## KBePO4 [Pna21, No. 33], (100) surface
r²SCAN results
ionization energy: 5.97 eV

## Mn7(PO4)6 [P-1, No. 2]
r2SCAN+U results
theoretical least direct gap: 0.75 eV